Computed values

PET-OMat-S (machine-learned potential) predicts that In3Al5As3Sb5 (R3m) (on the lattice of Ga3Al5As3Sb5) has a bulk modulus K of 67 GPa.
PET-OMat-S (machine-learned potential) predicts that rhombohedral Ga₅N₂P₃ (R3m) has a bulk modulus K of 91 GPa.